Relaxed structures from a DFT study of the reaction O-Hf(C5H5)(NMe2)2* + N2H4 → O-Hf(C5H5)(NMe2)(NHNH2)* + HNMe2 (co-reactant's ligand exchange; following O-H* + HfCp(NMe2)3 → O-Hf(C5H5)(NMe2)2* + HNMe2; the grafted Hf is bonded to one O of the surface) on α-cristobalite SiO2(101) with 4.9 single silanols per nm²

They can include metastable forms and reference structures, such as a clean host or a free molecule. Learned potentials proposed many of the starting structures, and made any amorphous part.

A slab (C9H36HfN4O64Si32), relaxed in r2SCAN+rVV10 with the first 40 atoms held:
146
Lattice="12.8567 0 0 -2.0524 12.6918 0 0 0 27.5" pbc="T T F"
H 7.08 2.814 6
H 3.353 5.987 6
H -0.375 9.16 6
H 8.755 12.333 6
H 1.73 0.184 6.474
H 10.859 3.357 6.474
H 7.132 6.53 6.474
H 3.405 9.703 6.474
O 5.86 1.102 7.332
O 2.133 4.275 7.332
O 11.262 7.448 7.332
O 7.535 10.621 7.332
Si 6.589 2.542 7.355
Si 2.862 5.715 7.355
Si -0.866 8.888 7.355
Si 8.264 12.061 7.355
Si 2.254 0.294 7.843
O 9.266 0.518 7.774
Si 11.383 3.467 7.843
O 5.539 3.691 7.774
Si 7.656 6.64 7.843
O 1.812 6.864 7.774
Si 3.929 9.813 7.843
O 10.942 10.037 7.774
O 0 2.816 7.898
O 9.129 5.989 7.898
O 5.402 9.162 7.898
O 1.675 12.335 7.898
Si 5.232 0.017 8.345
O 2.383 1.84 8.29
Si 1.505 3.19 8.345
O 11.512 5.013 8.29
Si 10.634 6.363 8.345
O 7.785 8.186 8.29
Si 6.907 9.536 8.345
O 4.058 11.358 8.29
O 7.806 2.577 8.414
O 4.078 5.75 8.414
O 0.351 8.923 8.414
O 9.48 12.096 8.414
Si 9.101 1.72 8.848
Si 1.651 8.066 8.847
O 10.409 2.669 8.866
Si 5.379 4.894 8.85
O 6.681 5.849 8.863
O 2.953 9.02 8.864
Si 10.776 11.239 8.855
O -0.774 12.19 8.865
O 1.546 3.821 9.827
O 10.68 6.991 9.831
O 6.957 10.183 9.817
O 5.229 0.612 9.85
O 8.853 1.165 10.341
O 1.473 7.465 10.337
O 5.203 4.332 10.354
O 10.549 10.682 10.355
O 9.24 5.293 11.221
O 5.469 8.526 11.199
Si 6.279 9.93 11.249
Si 4.628 0.413 11.341
O 0.15 2.152 11.293
Si 0.914 3.579 11.286
Si 10.018 6.713 11.269
O 1.74 11.725 11.397
O -0.129 4.775 11.603
O 8.991 7.909 11.613
O 5.272 11.139 11.585
O 3.666 1.665 11.682
Si 9.412 1.329 11.849
O 10.887 0.691 11.931
Si 5.701 4.562 11.878
Si 1.953 7.702 11.861
Si 11.062 10.847 11.883
O -0.331 10.201 12.035
O 7.162 3.917 12.117
O 3.426 7.084 12.136
O 5.845 6.135 12.235
O 2.061 9.26 12.233
O 9.551 2.887 12.281
Si 4.973 7.487 12.34
O -1.686 12.4 12.329
O 5.832 0.417 12.422
Si 12.394 1.091 12.359
O 2.08 3.642 12.403
Si 8.712 4.264 12.362
O 11.157 6.699 12.42
O 7.434 9.901 12.381
Si 1.185 10.617 12.448
Si 8.754 9.044 12.744
O 8.413 0.548 12.845
Si 3.411 2.788 12.814
Si -0.341 5.889 12.763
O 0.92 6.909 12.83
O 10.023 10.04 12.84
Si 5.093 12.237 12.769
O 4.64 3.856 12.861
O 8.919 4.967 13.826
O 5.169 8.189 13.807
O 12.469 1.718 13.856
H 12.275 2.657 13.958
O 1.305 11.116 13.953
H 6.081 8.219 14.13
H 4.84 10.508 14.127
O 3.206 2.1 14.248
H 9.803 4.892 14.205
O -0.542 5.168 14.203
O 8.407 8.319 14.166
O 4.949 11.464 14.19
H 8.707 7.408 14.264
H 2.48 5.205 14.509
H 2.543 8.346 14.606
H 0.313 5.11 14.727
H 10.6 11.78 14.869
H 2.861 2.681 14.967
H -0.749 12.641 15.193
N 1.917 5.154 15.355
C 2.257 8.618 15.609
C -1.517 12 15.646
H 0.22 7.747 15.825
H 3.423 12.425 15.814
H 2.063 6.021 15.869
H 10.142 9.672 15.876
Hf 1.041 10.828 15.908
N 2.346 4.005 16.103
H 4.952 1.374 16.152
N -0.948 10.771 16.193
C 1.042 8.302 16.257
H 4.003 9.835 16.279
H -2.016 12.595 16.423
C 3.028 9.418 16.488
C 4.965 0.352 16.558
H 1.579 3.723 16.702
H 3.136 4.23 16.701
C 10.865 9.896 16.672
N 1.568 12.566 16.809
H 11.275 8.953 17.03
H 2.836 1.725 17.428
H 5.579 0.353 17.473
C 1.069 8.9 17.545
H 10.304 10.359 17.497
C 2.298 9.579 17.69
C 2.927 0.681 17.775
H 1.921 0.297 17.953
H 0.283 8.858 18.284
H 2.614 10.147 18.551
H 3.455 0.714 18.741

A slab (C9H36HfN4O64Si32), relaxed in r2SCAN+rVV10 with the first 40 atoms held:
146
Lattice="12.8567 0 0 -2.0524 12.6918 0 0 0 27.5" pbc="T T F"
H 7.08 2.814 6
H 3.353 5.987 6
H -0.375 9.16 6
H 8.755 12.333 6
H 1.73 0.184 6.474
H 10.859 3.357 6.474
H 7.132 6.53 6.474
H 3.405 9.703 6.474
O 5.86 1.102 7.332
O 2.133 4.275 7.332
O 11.262 7.448 7.332
O 7.535 10.621 7.332
Si 6.589 2.542 7.355
Si 2.862 5.715 7.355
Si -0.866 8.888 7.355
Si 8.264 12.061 7.355
Si 2.254 0.294 7.843
O 9.266 0.518 7.774
Si 11.383 3.467 7.843
O 5.539 3.691 7.774
Si 7.656 6.64 7.843
O 1.812 6.864 7.774
Si 3.929 9.813 7.843
O 10.942 10.037 7.774
O 0 2.816 7.898
O 9.129 5.989 7.898
O 5.402 9.162 7.898
O 1.675 12.335 7.898
Si 5.232 0.017 8.345
O 2.383 1.84 8.29
Si 1.505 3.19 8.345
O 11.512 5.013 8.29
Si 10.634 6.363 8.345
O 7.785 8.186 8.29
Si 6.907 9.536 8.345
O 4.058 11.358 8.29
O 7.806 2.577 8.414
O 4.078 5.75 8.414
O 0.351 8.923 8.414
O 9.48 12.096 8.414
Si 10.778 11.239 8.845
Si 9.107 1.721 8.854
O 10.409 2.675 8.865
Si 5.376 4.895 8.869
O 6.685 5.842 8.862
Si 1.643 8.063 8.85
O 2.952 9.012 8.866
O -0.774 12.191 8.865
O 5.222 0.619 9.849
O 1.543 3.869 9.801
O 10.689 6.997 9.822
O 6.987 10.128 9.843
O 1.371 7.484 10.332
O 10.548 10.669 10.335
O 8.928 1.164 10.363
O 5.189 4.393 10.402
O 0.142 2.131 11.159
Si 0.885 3.572 11.233
O 9.214 5.322 11.216
Si 10.01 6.734 11.249
O 5.487 8.454 11.214
Si 4.617 0.364 11.328
Si 6.296 9.854 11.271
O 1.773 11.645 11.339
O 5.302 11.097 11.545
O -0.183 4.731 11.591
O 9 7.949 11.565
O 3.62 1.572 11.722
Si 9.412 1.363 11.896
Si 1.894 7.646 11.852
Si 11.065 10.864 11.852
Si 5.63 4.577 11.957
O 3.369 7.015 11.961
O -0.342 10.197 12.033
O 10.904 0.797 12.129
O 7.119 3.992 12.183
O -1.651 12.427 12.247
Si 12.464 1.139 12.328
O 9.473 2.924 12.312
O 2.048 3.606 12.343
O 2.017 9.192 12.292
O 5.825 0.357 12.408
Si 8.675 4.324 12.382
O 5.712 6.123 12.441
O 11.153 6.736 12.394
Si 4.854 7.501 12.379
Si 1.188 10.577 12.417
O 7.417 9.828 12.451
Si -0.393 5.852 12.74
Si 8.799 9.038 12.746
Si 5.105 12.188 12.723
O 8.402 0.524 12.839
Si 3.333 2.735 12.818
O 0.885 6.836 12.834
O 10.003 10.115 12.82
O 4.615 3.727 12.891
O 4.817 8.358 13.741
O -0.138 1.884 13.761
O 8.947 5.061 13.823
O 1.318 11.166 13.897
H 0.796 1.956 14.029
H 4.697 10.443 13.997
H 9.861 4.996 14.139
H 8.86 7.282 14.09
O 4.964 11.37 14.125
O 2.836 2.141 14.232
H -0.446 4.201 14.242
O -0.746 5.115 14.154
O 8.719 8.237 14.168
H 5.419 8.286 14.579
H 3.245 1.451 14.846
H 10.673 11.686 14.851
H -0.737 12.688 14.897
H 2.842 8.677 15.143
H 6.566 10.3 15.274
H 5.674 0.3 15.363
H 7.166 7.861 15.545
C -1.443 12.133 15.525
H 5.277 1.972 15.785
N 6.353 8.398 15.836
Hf 1.204 11.242 15.867
C 5.168 0.925 16.102
C 2.573 9.18 16.061
N 6.735 9.758 16.116
H 0.094 0.176 16.159
N 3.758 0.557 16.214
H 7.734 9.791 16.291
H 10.463 9.803 16.329
H 4.242 10.643 16.325
N -0.756 11.119 16.312
H 0.646 8.221 16.626
H 5.976 8.002 16.689
C 3.311 10.223 16.676
C 1.419 8.943 16.845
H 3.149 2.424 17.003
C 11.154 10.299 17.027
H 5.697 0.813 17.06
C 3.103 1.354 17.246
H 2.052 1.074 17.337
H -1.199 9.526 17.604
H 10.547 10.901 17.718
C 2.615 10.623 17.843
C 1.448 9.835 17.947
H 3.579 1.216 18.227
H 2.917 11.406 18.523
H 0.702 9.916 18.722

A slab (C9H36HfN4O64Si32), relaxed in r2SCAN+rVV10 with the first 40 atoms held:
146
Lattice="12.8567 0 0 -2.0524 12.6918 0 0 0 27.5" pbc="T T F"
H 7.08 2.814 6
H 3.353 5.987 6
H -0.375 9.16 6
H 8.755 12.333 6
H 1.73 0.184 6.474
H 10.859 3.357 6.474
H 7.132 6.53 6.474
H 3.405 9.703 6.474
O 5.86 1.102 7.332
O 2.133 4.275 7.332
O 11.262 7.448 7.332
O 7.535 10.621 7.332
Si 6.589 2.542 7.355
Si 2.862 5.715 7.355
Si -0.866 8.888 7.355
Si 8.264 12.061 7.355
Si 2.254 0.294 7.843
O 9.266 0.518 7.774
Si 11.383 3.467 7.843
O 5.539 3.691 7.774
Si 7.656 6.64 7.843
O 1.812 6.864 7.774
Si 3.929 9.813 7.843
O 10.942 10.037 7.774
O 0 2.816 7.898
O 9.129 5.989 7.898
O 5.402 9.162 7.898
O 1.675 12.335 7.898
Si 5.232 0.017 8.345
O 2.383 1.84 8.29
Si 1.505 3.19 8.345
O 11.512 5.013 8.29
Si 10.634 6.363 8.345
O 7.785 8.186 8.29
Si 6.907 9.536 8.345
O 4.058 11.358 8.29
O 7.806 2.577 8.414
O 4.078 5.75 8.414
O 0.351 8.923 8.414
O 9.48 12.096 8.414
Si 9.1 1.719 8.844
O 10.409 2.668 8.868
Si 5.381 4.892 8.856
O 6.681 5.85 8.864
Si 1.65 8.066 8.851
O 2.954 9.02 8.864
Si 10.776 11.237 8.851
O -0.775 12.191 8.865
O 5.24 0.638 9.843
O 1.506 3.803 9.84
O 10.681 7.019 9.815
O 6.983 10.18 9.816
O 8.832 1.141 10.322
O 1.473 7.482 10.348
O 10.556 10.655 10.341
O 5.224 4.33 10.367
O 9.333 5.275 11.218
O 5.549 8.47 11.187
Si 6.321 9.895 11.248
Si 4.653 0.383 11.328
Si 0.943 3.584 11.338
Si 10.052 6.724 11.263
O 1.787 11.68 11.314
O 0.209 2.149 11.427
O 8.985 7.883 11.624
O 5.285 11.082 11.576
O -0.082 4.778 11.709
O 10.913 0.629 11.818
Si 9.446 1.288 11.809
O 3.661 1.585 11.754
Si 5.759 4.523 11.886
Si 1.988 7.697 11.867
Si 11.09 10.822 11.859
O -0.296 10.175 11.997
O 7.239 3.921 12.098
O 3.465 7.076 12.084
O 9.598 2.841 12.233
Si 8.799 4.236 12.348
O 5.857 6.089 12.286
Si 5.007 7.457 12.332
O 2.112 9.254 12.258
O -1.648 12.371 12.297
O 5.857 0.37 12.414
Si 12.375 1.038 12.387
O 2.176 3.667 12.383
O 11.215 6.782 12.38
O 7.469 9.898 12.387
Si 1.219 10.601 12.383
Si 8.785 9.03 12.749
Si 5.132 12.198 12.741
O 8.452 0.505 12.818
Si 3.451 2.772 12.83
Si -0.322 5.948 12.81
O 10.068 10.011 12.83
O 4.755 3.734 12.873
O 0.967 6.931 12.859
O 9.037 4.911 13.817
O 5.186 8.195 13.786
O 12.159 1.542 13.89
O 1.33 11.19 13.867
H 9.954 4.899 14.129
H 6.086 8.187 14.139
H 4.923 10.468 14.095
O 8.45 8.327 14.185
O 4.983 11.43 14.168
O 3.075 2.263 14.316
O -0.659 5.364 14.276
H 8.776 7.427 14.301
H -0.114 2.043 14.505
H 3.391 1.476 14.831
H 0.109 4.966 14.79
H 2.931 8.665 14.942
H 10.716 11.673 14.864
H 1.323 0.025 15.012
H 1.997 3.728 15.17
H 5.746 0.254 15.464
C -1.416 12.075 15.579
N 1.203 4.085 15.7
Hf 1.247 11.16 15.834
C 2.642 9.099 15.887
H 5.324 1.897 15.964
N 0.378 2.944 15.973
C 5.223 0.834 16.226
H 10.491 9.726 16.207
H 0.086 0.033 16.276
N 3.818 0.441 16.301
H -0.53 3.278 16.277
H 0.714 8.086 16.34
H 4.273 10.572 16.272
N -0.708 11.016 16.285
H 1.555 4.508 16.555
C 1.48 8.79 16.633
C 3.358 10.099 16.591
H 0.773 2.364 16.707
C 11.208 10.131 16.933
H 3.129 2.264 17.126
H 5.741 0.68 17.185
C 3.14 1.184 17.347
H -1.141 9.296 17.41
H 2.11 0.834 17.459
H 10.626 10.662 17.7
C 1.484 9.593 17.801
C 2.643 10.399 17.776
H 3.635 1.064 18.323
H 2.926 11.132 18.517
H 0.726 9.61 18.568

A slab (C7H29HfN3O64Si32), relaxed in r2SCAN+rVV10 with the first 40 atoms held:
136
Lattice="12.8567 0 0 -2.0524 12.6918 0 0 0 27.5" pbc="T T F"
H 7.08 2.814 6
H 3.353 5.987 6
H -0.375 9.16 6
H 8.755 12.333 6
H 1.73 0.184 6.474
H 10.859 3.357 6.474
H 7.132 6.53 6.474
H 3.405 9.703 6.474
O 5.86 1.102 7.332
O 2.133 4.275 7.332
O 11.262 7.448 7.332
O 7.535 10.621 7.332
Si 6.589 2.542 7.355
Si 2.862 5.715 7.355
Si -0.866 8.888 7.355
Si 8.264 12.061 7.355
Si 2.254 0.294 7.843
O 9.266 0.518 7.774
Si 11.383 3.467 7.843
O 5.539 3.691 7.774
Si 7.656 6.64 7.843
O 1.812 6.864 7.774
Si 3.929 9.813 7.843
O 10.942 10.037 7.774
O 0 2.816 7.898
O 9.129 5.989 7.898
O 5.402 9.162 7.898
O 1.675 12.335 7.898
Si 5.232 0.017 8.345
O 2.383 1.84 8.29
Si 1.505 3.19 8.345
O 11.512 5.013 8.29
Si 10.634 6.363 8.345
O 7.785 8.186 8.29
Si 6.907 9.536 8.345
O 4.058 11.358 8.29
O 7.806 2.577 8.414
O 4.078 5.75 8.414
O 0.351 8.923 8.414
O 9.48 12.096 8.414
Si 1.65 8.065 8.85
Si 10.775 11.24 8.838
Si 9.112 1.721 8.858
O 10.407 2.683 8.862
Si 5.374 4.889 8.868
O 6.68 5.845 8.863
O 2.954 9.019 8.866
O -0.773 12.185 8.869
O 5.238 0.631 9.842
O 1.504 3.88 9.789
O 10.673 7.004 9.825
O 6.954 10.161 9.829
O 10.507 10.655 10.32
O 8.997 1.156 10.371
O 5.18 4.347 10.382
O 1.441 7.501 10.35
O 9.183 5.35 11.219
Si 4.603 0.45 11.322
O 0.175 2.17 11.264
Si 0.899 3.625 11.252
Si 9.992 6.75 11.256
O 5.491 8.505 11.253
Si 6.283 9.919 11.268
O 1.75 11.726 11.341
O -0.181 4.788 11.591
O 8.983 7.969 11.586
O 5.278 11.138 11.583
O 3.623 1.675 11.657
Si 11.057 10.851 11.818
Si 9.462 1.389 11.911
Si 5.627 4.524 11.936
Si 1.913 7.709 11.882
O -0.343 10.182 11.958
O 3.387 7.102 12.116
O 10.947 0.841 12.234
O 7.121 3.941 12.152
O -1.65 12.396 12.245
O 9.511 2.959 12.287
O 2.1 3.753 12.298
O 5.755 6.098 12.327
O 2.034 9.268 12.289
O 5.81 0.418 12.41
Si 12.528 1.144 12.42
Si 8.663 4.326 12.37
O 11.13 6.758 12.408
Si 4.927 7.477 12.378
O 7.438 9.927 12.407
Si 1.161 10.629 12.368
Si -0.39 5.904 12.742
Si 8.767 9.073 12.745
Si 5.093 12.26 12.741
O 8.406 0.578 12.83
Si 3.292 2.769 12.846
O 0.864 6.923 12.836
O 10.035 10.089 12.838
O 4.621 3.738 12.916
O 8.897 5.052 13.822
O 5.078 8.21 13.839
O 0.051 1.761 13.873
O 1.192 11.211 13.868
H 1.04 1.878 14.024
H 4.844 10.541 14.119
O 2.756 2.103 14.166
H 9.804 4.993 14.153
O -0.71 5.188 14.174
H 8.706 7.39 14.207
H 5.963 8.19 14.222
O 8.518 8.338 14.179
O 4.944 11.5 14.175
H -0.282 4.34 14.339
H 11.026 10.821 14.6
H 5.466 0.257 15.212
H 2.574 8.751 15.197
H 3.236 1.231 15.254
N -1.403 10.878 15.522
H 0.334 0.22 15.646
H 5.323 1.908 15.843
Hf 0.76 11.346 15.751
C 5.078 0.858 16.033
N -1.07 12.202 15.968
N 3.615 0.699 16.132
C 2.211 9.268 16.074
H 10.884 10.36 16.184
H 0.228 8.32 16.421
H 3.831 10.734 16.481
C 0.967 9.054 16.711
C 2.873 10.314 16.749
H 5.562 0.541 16.959
H 3.382 2.517 17.174
H 2.008 1.398 17.298
C 3.093 1.467 17.273
C 0.87 9.954 17.806
C 2.045 10.738 17.821
H 3.494 1.079 18.212
H 0.043 10.034 18.496
H 2.278 11.517 18.532

A slab (C7H29HfN3O64Si32), relaxed in r2SCAN+rVV10 with the first 40 atoms held:
136
Lattice="12.8567 0 0 -2.0524 12.6918 0 0 0 27.5" pbc="T T F"
H 7.08 2.814 6
H 3.353 5.987 6
H -0.375 9.16 6
H 8.755 12.333 6
H 1.73 0.184 6.474
H 10.859 3.357 6.474
H 7.132 6.53 6.474
H 3.405 9.703 6.474
O 5.86 1.102 7.332
O 2.133 4.275 7.332
O 11.262 7.448 7.332
O 7.535 10.621 7.332
Si 6.589 2.542 7.355
Si 2.862 5.715 7.355
Si -0.866 8.888 7.355
Si 8.264 12.061 7.355
Si 2.254 0.294 7.843
O 9.266 0.518 7.774
Si 11.383 3.467 7.843
O 5.539 3.691 7.774
Si 7.656 6.64 7.843
O 1.812 6.864 7.774
Si 3.929 9.813 7.843
O 10.942 10.037 7.774
O 0 2.816 7.898
O 9.129 5.989 7.898
O 5.402 9.162 7.898
O 1.675 12.335 7.898
Si 5.232 0.017 8.345
O 2.383 1.84 8.29
Si 1.505 3.19 8.345
O 11.512 5.013 8.29
Si 10.634 6.363 8.345
O 7.785 8.186 8.29
Si 6.907 9.536 8.345
O 4.058 11.358 8.29
O 7.806 2.577 8.414
O 4.078 5.75 8.414
O 0.351 8.923 8.414
O 9.48 12.096 8.414
Si 9.109 1.721 8.851
O 10.408 2.679 8.863
Si 5.377 4.892 8.856
O 6.68 5.847 8.864
Si 1.649 8.064 8.851
O 2.954 9.017 8.865
Si 10.776 11.238 8.851
O -0.774 12.189 8.865
O 5.244 0.639 9.837
O 1.535 3.85 9.811
O 10.673 7.008 9.821
O 6.917 10.165 9.832
O 1.442 7.475 10.34
O 10.54 10.669 10.343
O 8.948 1.152 10.354
O 5.192 4.324 10.361
O 0.153 2.123 11.21
O 9.205 5.34 11.211
Si 4.61 0.378 11.301
Si 0.885 3.568 11.253
Si 10 6.75 11.256
O 5.495 8.497 11.277
Si 6.28 9.915 11.29
O 1.787 11.65 11.281
O -0.172 4.738 11.603
O 8.984 7.953 11.599
O 3.591 1.579 11.668
O 5.267 11.119 11.655
Si 9.445 1.378 11.88
Si 5.673 4.516 11.898
Si 1.925 7.668 11.872
Si 11.076 10.837 11.861
O -0.318 10.183 12
O 10.918 0.773 12.134
O 7.154 3.916 12.13
O 3.4 7.05 12.09
O 9.55 2.944 12.256
O 5.78 6.079 12.297
O 2.044 9.22 12.281
O -1.642 12.394 12.274
O 5.797 0.413 12.406
Si 12.477 1.107 12.365
O 2.06 3.624 12.358
Si 8.697 4.309 12.359
O 11.155 6.746 12.391
Si 4.931 7.449 12.384
O 7.455 9.933 12.4
Si 1.202 10.605 12.386
Si -0.387 5.869 12.743
O 8.393 0.606 12.829
Si 3.349 2.738 12.774
O 0.888 6.861 12.823
Si 8.771 9.065 12.758
O 10.048 10.056 12.843
Si 5.091 12.279 12.772
O 4.645 3.709 12.853
O -0.122 1.823 13.808
O 8.92 5.013 13.816
O 1.338 11.246 13.835
O 5.051 8.125 13.863
H 0.791 1.77 14.137
O 2.924 2.114 14.209
H 9.826 4.97 14.156
O -0.741 5.156 14.164
H 5.945 8.222 14.214
O 8.46 8.331 14.177
H -0.364 4.283 14.323
H 8.714 7.404 14.253
O 4.955 11.661 14.27
H 4.512 10.81 14.352
H 3.343 1.314 14.573
H 2.395 8.397 14.841
H -0.291 8.599 14.782
H 5.442 0.473 15.064
H -1.773 11.056 15.253
H 12.532 0.003 15.48
C 0.346 8.832 15.624
C 1.761 8.717 15.654
N 4.705 0.448 15.767
Hf 1.173 11.176 15.829
C -1.788 11.899 15.95
H 4.683 1.325 16.279
N -0.442 12.35 16.261
N 2.812 12.014 16.64
H 1.065 1.664 16.659
C 2.202 9.123 16.929
C -0.08 9.296 16.891
H 10.525 11.577 16.853
H 3.745 11.924 17.016
C 1.58 0.814 17.131
H -1.099 9.486 17.186
H 3.23 9.167 17.257
H 2.59 1.138 17.388
C 1.068 9.493 17.693
H 1.051 0.602 18.074
H 1.078 9.867 18.706

A slab (C7H29HfN3O64Si32), relaxed in r2SCAN+rVV10 with the first 40 atoms held:
136
Lattice="12.8567 0 0 -2.0524 12.6918 0 0 0 27.5" pbc="T T F"
H 7.08 2.814 6
H 3.353 5.987 6
H -0.375 9.16 6
H 8.755 12.333 6
H 1.73 0.184 6.474
H 10.859 3.357 6.474
H 7.132 6.53 6.474
H 3.405 9.703 6.474
O 5.86 1.102 7.332
O 2.133 4.275 7.332
O 11.262 7.448 7.332
O 7.535 10.621 7.332
Si 6.589 2.542 7.355
Si 2.862 5.715 7.355
Si -0.866 8.888 7.355
Si 8.264 12.061 7.355
Si 2.254 0.294 7.843
O 9.266 0.518 7.774
Si 11.383 3.467 7.843
O 5.539 3.691 7.774
Si 7.656 6.64 7.843
O 1.812 6.864 7.774
Si 3.929 9.813 7.843
O 10.942 10.037 7.774
O 0 2.816 7.898
O 9.129 5.989 7.898
O 5.402 9.162 7.898
O 1.675 12.335 7.898
Si 5.232 0.017 8.345
O 2.383 1.84 8.29
Si 1.505 3.19 8.345
O 11.512 5.013 8.29
Si 10.634 6.363 8.345
O 7.785 8.186 8.29
Si 6.907 9.536 8.345
O 4.058 11.358 8.29
O 7.806 2.577 8.414
O 4.078 5.75 8.414
O 0.351 8.923 8.414
O 9.48 12.096 8.414
Si 1.647 8.067 8.847
Si 10.777 11.24 8.848
Si 9.105 1.717 8.857
O 10.408 2.674 8.863
Si 5.377 4.894 8.858
O 6.682 5.845 8.865
O 2.954 9.014 8.867
O -0.773 12.191 8.864
O 5.282 0.614 9.844
O 1.538 3.841 9.818
O 10.643 6.994 9.831
O 6.969 10.158 9.827
O 1.405 7.498 10.34
O 10.552 10.684 10.345
O 8.919 1.147 10.357
O 5.17 4.361 10.372
O 0.092 2.142 11.195
O 5.478 8.516 11.239
Si 4.637 0.358 11.297
Si 0.867 3.563 11.25
O 9.214 5.336 11.28
Si 9.997 6.754 11.288
Si 6.297 9.92 11.267
O 1.775 11.649 11.292
O 3.623 1.587 11.592
O -0.158 4.754 11.61
O 8.992 7.963 11.647
O 5.297 11.147 11.562
Si 9.385 1.345 11.898
Si 5.642 4.55 11.913
Si 1.909 7.677 11.862
Si 11.069 10.876 11.864
O 3.389 7.063 12.032
O -0.33 10.219 12.031
O 10.873 0.753 12.128
O 7.113 3.934 12.125
Si 12.419 1.124 12.348
O 9.485 2.911 12.283
O 2.016 9.222 12.324
O -1.645 12.44 12.27
O 5.772 0.358 12.45
O 2.029 3.561 12.375
Si 8.659 4.293 12.398
O 5.736 6.105 12.355
O 11.179 6.757 12.394
Si 4.912 7.495 12.365
O 7.431 9.895 12.416
Si 1.191 10.623 12.41
Si 3.359 2.708 12.723
Si -0.375 5.877 12.757
O 0.906 6.867 12.846
Si 8.788 9.094 12.798
O 10.027 10.131 12.843
Si 5.063 12.189 12.788
O 8.355 0.547 12.851
O 4.601 3.732 12.852
O -0.209 1.847 13.799
O 5.064 8.18 13.832
O 8.809 4.951 13.877
H 5.089 9.15 13.899
O 1.318 11.283 13.866
H 3.196 0.987 14.109
H 0.711 1.884 14.098
O 3.017 1.937 14.127
O 4.914 11.301 14.12
H -0.488 4.209 14.239
H 9.704 5.105 14.2
O -0.679 5.153 14.184
O 8.704 8.442 14.275
H 8.114 7.693 14.395
H 2.55 8.493 14.441
H 4.259 11.486 14.884
H -1.162 12.374 15.047
N 2.699 8.954 15.331
H 5.009 1.021 15.564
H 3.564 8.618 15.741
Hf 1.541 10.896 15.825
C -0.673 12.098 15.969
H 6.669 0.807 16.117
N 1.579 8.933 16.207
C 5.625 0.53 16.319
H -1.47 10.051 16.323
N 3.409 11.772 16.273
H 2.647 1.178 16.436
H 1.194 8.02 16.406
C -0.835 10.866 16.64
C 2.315 0.184 16.69
H 5.355 11.345 16.993
C 4.304 11.147 17.241
H 5.358 0.948 17.3
H 4.164 10.064 17.265
C -0.01 10.888 17.794
C 0.671 12.124 17.822
H 4.126 11.525 18.258
H 0.101 10.085 18.506
H 1.382 12.443 18.57

A slab (C7H29HfN3O64Si32), relaxed in r2SCAN+rVV10 with the first 40 atoms held:
136
Lattice="12.8567 0 0 -2.0524 12.6918 0 0 0 27.5" pbc="T T F"
H 7.08 2.814 6
H 3.353 5.987 6
H -0.375 9.16 6
H 8.755 12.333 6
H 1.73 0.184 6.474
H 10.859 3.357 6.474
H 7.132 6.53 6.474
H 3.405 9.703 6.474
O 5.86 1.102 7.332
O 2.133 4.275 7.332
O 11.262 7.448 7.332
O 7.535 10.621 7.332
Si 6.589 2.542 7.355
Si 2.862 5.715 7.355
Si -0.866 8.888 7.355
Si 8.264 12.061 7.355
Si 2.254 0.294 7.843
O 9.266 0.518 7.774
Si 11.383 3.467 7.843
O 5.539 3.691 7.774
Si 7.656 6.64 7.843
O 1.812 6.864 7.774
Si 3.929 9.813 7.843
O 10.942 10.037 7.774
O 0 2.816 7.898
O 9.129 5.989 7.898
O 5.402 9.162 7.898
O 1.675 12.335 7.898
Si 5.232 0.017 8.345
O 2.383 1.84 8.29
Si 1.505 3.19 8.345
O 11.512 5.013 8.29
Si 10.634 6.363 8.345
O 7.785 8.186 8.29
Si 6.907 9.536 8.345
O 4.058 11.358 8.29
O 7.806 2.577 8.414
O 4.078 5.75 8.414
O 0.351 8.923 8.414
O 9.48 12.096 8.414
Si 10.775 11.238 8.846
Si 9.11 1.721 8.852
O 10.408 2.68 8.863
Si 5.375 4.891 8.862
O 6.68 5.845 8.864
Si 1.649 8.065 8.853
O 2.954 9.018 8.864
O -0.775 12.188 8.867
O 5.224 0.622 9.848
O 1.526 3.872 9.797
O 10.672 7.007 9.822
O 6.953 10.169 9.824
O 10.522 10.662 10.333
O 8.963 1.155 10.359
O 5.186 4.335 10.372
O 1.447 7.493 10.351
O 0.172 2.135 11.207
Si 0.892 3.59 11.243
O 9.196 5.346 11.216
O 5.494 8.503 11.233
Si 4.611 0.396 11.331
Si 9.998 6.752 11.257
Si 6.283 9.919 11.263
O 1.765 11.677 11.35
O -0.182 4.746 11.6
O 8.987 7.962 11.596
O 5.275 11.135 11.585
O 3.615 1.612 11.703
Si 11.061 10.832 11.844
Si 9.444 1.382 11.891
Si 5.657 4.527 11.914
Si 1.924 7.685 11.887
O -0.336 10.176 11.983
O 7.14 3.929 12.14
O 3.405 7.082 12.103
O 10.928 0.806 12.165
O 9.53 2.95 12.271
O 2.075 3.668 12.326
O 5.779 6.096 12.302
O 2.032 9.234 12.313
O -1.657 12.389 12.264
O 5.814 0.404 12.418
Si 12.494 1.125 12.361
Si 8.683 4.318 12.366
O 11.15 6.749 12.394
Si 4.942 7.473 12.363
O 7.439 9.931 12.397
Si 1.171 10.606 12.417
Si -0.388 5.878 12.741
O 8.401 0.585 12.828
Si 3.334 2.764 12.819
O 0.888 6.866 12.829
Si 8.759 9.071 12.754
O 10.029 10.076 12.847
Si 5.101 12.251 12.75
O 4.635 3.739 12.887
O -0.047 1.805 13.813
O 8.912 5.03 13.821
O 5.111 8.198 13.821
O 1.231 11.199 13.894
H 0.909 1.91 14.011
O 2.813 2.17 14.212
H 9.818 4.983 14.156
O -0.731 5.163 14.167
H 8.708 7.406 14.244
H 6.001 8.186 14.195
O 8.447 8.332 14.172
H 4.86 10.551 14.16
O 4.98 11.508 14.189
H -0.353 4.289 14.314
H -1.572 11.983 14.618
H 3.224 1.509 14.923
H 3.073 9.126 15.062
H 5.649 0.55 15.329
N -1.079 12.273 15.457
H 0.53 0.409 15.839
Hf 1.061 11.448 15.849
H 5.258 2.192 15.861
C 2.692 9.538 15.984
C 5.144 1.126 16.105
N 3.729 0.766 16.173
H 0.849 8.335 16.326
N -0.854 11.236 16.405
H 4.149 11.15 16.457
C 1.517 9.12 16.651
C 3.258 10.603 16.721
H -1.675 10.721 16.692
H 3.124 2.618 16.999
H 5.661 0.945 17.058
C 3.071 1.544 17.219
H 2.017 1.272 17.305
C 1.366 9.916 17.813
C 2.436 10.837 17.852
H 3.537 1.381 18.2
H 0.556 9.855 18.523
H 2.598 11.594 18.606
